DFT results

Calculations on the reaction [C6H17N2Si]* + Ru(cymene)(chd) → [C6H17N2Si]Ru(cymene)* + chd (Ru(cymene)(chd) = (1,3-cyclohexadiene)(p-cymene)ruthenium) at a full inhibitor layer of bis(dimethylamino)dimethylsilane (bound by SiMe2(NMe2)2 → SiC6H17N2* + ½ H2; 1.9 per nm²) on bare ruthenium(0001) (1.57 nm² cell, gas at 10 Pa) with transition-state theory on r2SCAN+rVV10 (remark: not checked against measurements; no saddle was found; the products lie above the transition state; with estimated vibrations) yield a log10 of the net rate per site in s⁻¹, ignoring competing reactions (150 °C) of -30.1, a log10 of the net rate per site in s⁻¹, ignoring competing reactions (250 °C) of -24.0 and a log10 of the net rate per site in s⁻¹, ignoring competing reactions (350 °C) of -19.9.
Calculations on the reaction [C4H9S]* + Ru(tmm)(CO)3 → [C4H9S]Ru(tmm)(CO)2* + CO (Ru(tmm)(CO)3 = tricarbonyl(trimethylenemethane)ruthenium) at a full inhibitor layer of butanethiol (bound by BuSH + OH* → C4H9S* + H2O; 4.1 per nm²), less one molecule per cell, on a-MoO3 with 4.1 OH/nm² (Mo native oxide model) (1.46 nm² cell, gas at 10 Pa) with transition-state theory on optB88-vdW//r2SCAN+rVV10 (remark: not checked against measurements; from a constrained structure, not a true saddle; one patch of a glass that a learned potential made; with estimated vibrations) yield a log10 of the net rate per site in s⁻¹, ignoring competing reactions (150 °C) of -11.6, a log10 of the net rate per site in s⁻¹, ignoring competing reactions (250 °C) of -9.5 and a log10 of the net rate per site in s⁻¹, ignoring competing reactions (350 °C) of -8.0.
With transition-state theory on optB88-vdW//r2SCAN+rVV10, we obtain for dichlorodimethylsilane adsorbed on bare copper(111) (0.88 nm² cell, gas at 10 Pa) (remark: not checked against measurements) a log10 of the equilibrium fractional coverage by the intact molecule, ignoring reactions (250 °C) of -7.6.
Calculations on the reaction MoCl5 → MoCl4* + Cl* at a full inhibitor layer of benzenethiol (bound by PhSH → C6H5S* + ½ H2; 2.0 per nm²), less one molecule per cell, on bare Mo(110) (1.54 nm² cell, gas at 10 Pa) with transition-state theory on rev-vdW-DF2//r2SCAN+rVV10 (remark: not checked against measurements; its electronic state is in doubt; the product can fall back, so it assumes a further step that takes 1 s; with estimated vibrations) yield a log10 of the net rate per site in s⁻¹, ignoring competing reactions (250 °C) of 1.1, a log10 of the net rate per site in s⁻¹, ignoring competing reactions (400 °C) of 0.8 and a log10 of the net rate per site in s⁻¹, ignoring competing reactions (550 °C) of 0.7.
Calculations on the reaction [C6H6N]* + Hf(NMe2)4 → NMe2* + [C6H6N]Hf(NMe2)3 (Hf(NMe2)4 = tetrakis(dimethylamido)hafnium) at a full inhibitor layer of aniline (bound by aniline → C6H6N* + ½ H2; 3.5 per nm²), less one molecule per cell, on W(110) with a (2×1) array of threefold-coordinated O adatoms at a coverage of 0.5 ML (1.70 nm² cell) with rev-vdW-DF2//r2SCAN+rVV10 (remark: not checked against measurements; from a constrained structure, not a true saddle) yield a transition-state energy (relative to the separated reactants) of 1.27 eV and an activation barrier (from the adsorbed state) of 2.17 eV.
Calculations on the reaction Mo(cht)(CO)3 → C10H7MoO3* + H* (by C-H scission, and then H2O leaves to the gas, taking the surface's OH with it; Mo(cht)(CO)3 = tricarbonyl(cycloheptatriene)molybdenum) on wurtzite CoO(0001) with 5.7 bridging OH per nm² (a model of native cobalt oxide) (1.40 nm² cell) with HSE06-D3(BJ)//r2SCAN+rVV10 (remark: not checked against measurements) yield a reaction energy (from the separated reactants to the adsorbed products) of -0.39 eV, a reaction energy (from the separated reactants to the separated products) of 0.51 eV and a desorption energy of the gaseous product of 0.90 eV.
With transition-state theory on ωB97M-V//r2SCAN+rVV10, we obtain for the reaction Hf(NEtMe)4 → HfC12H32N4(H)* (in which the surface's O-H bond parts, with what it took from the surface in brackets; Hf(NEtMe)4 = tetrakis(ethylmethylamido)hafnium) at a full inhibitor layer of trimethoxy(propyl)silane (bound by Si(nPr)(OMe)3 + H* → SiC5H13O2* + CH4O; 2.5 per nm²), less one molecule per cell, on amorphous HfO2 with 6.7 OH per nm² (1.19 nm² cell, gas at 10 Pa) (remark: not checked against measurements; crowded by its periodic images; one patch of a glass that a learned potential made; the product can fall back, so it assumes a further step that takes 1 s; with estimated vibrations) a log10 of the net rate per site in s⁻¹, ignoring competing reactions (150 °C) of -7.4, a log10 of the net rate per site in s⁻¹, ignoring competing reactions (250 °C) of -9.5 and a log10 of the net rate per site in s⁻¹, ignoring competing reactions (350 °C) of -10.9.
With transition-state theory on optB88-vdW//r2SCAN+rVV10, we obtain for the reaction MoCl4* + H2 → MoHCl3* + HCl on disordered RuO2 layer on Ru(0001), with 3.8 OH per nm² (a model of ruthenium's native oxide), carrying the product of MoCl5 → MoCl4* + Cl* (1.57 nm² cell, gas at 10 Pa) (remark: not checked against measurements; a lower path may exist; a structure isn't fully relaxed; its electronic state is in doubt; one patch of a glass that a learned potential made; the precursor's own reaction is doubtful) a Arrhenius activation energy of the reaction from the adsorbed state (250 °C) of 1.12 eV, a log10 of the rate constant of the reaction from the adsorbed state in s⁻¹ (250 °C) of -0.2, a log10 of the reverse rate constant in s⁻¹ (250 °C) of 10.5 and a log10 of the reaction probability per collision (250 °C) of -14.7.
Calculations on the reaction Si-H* + MoO2Cl2 → Si-(MoO2Cl2·H)* on H-terminated Si(100)-(2×1), one H per surface dimer atom (1.18 nm² cell, gas at 10 Pa) with transition-state theory on optB88-vdW//r2SCAN+rVV10 (remark: r2SCAN+rVV10 missed its lab check on sticking probabilities; a lower, reacted state exists; the product can fall back, so it assumes a further step that takes 1 s; with estimated vibrations) yield a log10 of the net rate per site in s⁻¹, ignoring competing reactions (150 °C) of -6.3, a log10 of the net rate per site in s⁻¹, ignoring competing reactions (250 °C) of -7.7, a log10 of the net rate per site in s⁻¹, ignoring competing reactions (350 °C) of -8.7 and a log10 of the net rate per site in s⁻¹, ignoring competing reactions (450 °C) of -9.3.
Calculations on the reaction O-H* + Cu(hfac)2 → O-Cu(hfac)* + Hhfac (Cu(hfac)2 = bis(hexafluoroacetylacetonato)copper) at a full inhibitor layer of (dimethylamino)trimethylsilane (bound by SiMe3(NMe2) + H* → SiC3H9* + C2H7N; 2.8 per nm²), less one molecule per cell, on OH-terminated amorphous SiO2 (4.1 OH nm⁻²) (1.45 nm² cell) with HSE06-D3(BJ)//r2SCAN+rVV10 (remark: not checked against measurements; an unconfirmed saddle; one patch of a glass that a learned potential made; the slab has a lower form) yield a transition-state energy (relative to the separated reactants) of 0.48 eV, an activation barrier (from the adsorbed state) of 1.37 eV and a shift of the transition-state energy by the inhibitor (inhibited less uninhibited surface, each at its best site) of 0.83 eV.
With transition-state theory on rev-vdW-DF2//r2SCAN+rVV10, we obtain for the reaction MoO2Cl2 → MoO2Cl* + Cl* at a full inhibitor layer of 1,2-ethanedithiol (bound by ethanedithiol → C2H5S2* + ½ H2; 3.4 per nm²) on TiN (100), bare (1.78 nm² cell, gas at 10 Pa) (remark: not checked against measurements; from a constrained structure, not a true saddle; the inhibitors move aside, over an unknown barrier; the reference layer relaxed to a lower form; with estimated vibrations) a log10 of the rate constant of the reaction from the adsorbed state in s⁻¹ (400 °C) of 6.3.
With rev-vdW-DF2//r2SCAN+rVV10, we obtain for H2O adsorbed on a full inhibitor layer of butanethiol (bound by BuSH → C4H9S* + H*; 5.1 per nm²) on bare TiSi2 (C54) (001) (1.57 nm² cell) (remark: r2SCAN+rVV10 missed its lab check on layers' densities and losses; the slab has a lower form) a molecular adsorption energy (negative if bound) of -0.17 eV.
Calculations on the initial uptake of (1,3-cyclohexadiene)(p-cymene)ruthenium with no inhibitor on model native CuO_x surface (Cu2O(100), 5.6 bridge-bonded OH per nm²) relative to an amorphous SiO2 surface (4.1 OH per nm²) (precursor at 10 Pa) with transition-state theory on optB88-vdW//r2SCAN+rVV10 (no better than guessing on published processes) (remark: r2SCAN+rVV10 missed its lab check on sticking probabilities; first steps on ideal surfaces, not a film's selectivity; one patch of a glass that a learned potential made; the limits are for a further step that takes 1 s or no time; the slab has a lower form; this approach missed its lab check on selectivity; uptake on SiO2 may be too low; uptake on oxidised Cu is rough) yield a lower limit of log10 of the uptake rate on oxidised Cu over that on SiO2 (150 °C) of -8.4, a lower limit of log10 of the uptake rate on oxidised Cu over that on SiO2 (250 °C) of -7.9, a lower limit of log10 of the uptake rate on oxidised Cu over that on SiO2 (350 °C) of -7.1, a upper limit of log10 of the uptake rate on oxidised Cu over that on SiO2 (250 °C) of -0.7 and a upper limit of log10 of the uptake rate on oxidised Cu over that on SiO2 (350 °C) of 1.2.